Calculated properties

With hybrid DFT (HSE06), we obtain for P on O's site in α-quartz SiO2 (P3221) (charge 0, spin 1/2, about C1 symmetry, nucleus: O with 2 Si at 1.61 Å, 2.97 Å from the atom with the most spin) a ¹⁷O A_iso of -10.4 MHz, a ¹⁷O anisotropic hfi parameter (A∥ − a)/2 of -2.18 MHz, a ¹⁷O quadrupolar coupling constant C_Q of -5.58 MHz, an asymmetry parameter of the electric-field-gradient (EFG) tensor of 0.12, a ∫(ρ↑ − ρ↓) dV over the atom's Voronoi cell of 0.019 electrons and a s-projected spin magnetization within the atom's PAW sphere of 0.001 electrons.

Calculations on iron substituting for hafnium in monoclinic HfO2 (charge 0, spin 2, about C1 symmetry, nucleus: O with 1 Fe at 2.02 Å and 2 Hf at 2.06 to 2.12 Å, 2.02 Å from the atom with the most spin) with hybrid DFT (HSE06) (remark: the ground state is unsure) yield a ¹⁷O A_iso of -19.5 MHz, a ¹⁷O anisotropic hfi parameter (A∥ − a)/2 of -4.04 MHz, a ¹⁷O quadrupolar coupling constant C_Q of -2.69 MHz, an asymmetry parameter of the electric-field-gradient (EFG) tensor of 0.36, a ∫(ρ↑ − ρ↓) dV over the atom's Voronoi cell of 0.161 electrons and a s-projected spin magnetization within the atom's PAW sphere of 0.010 electrons.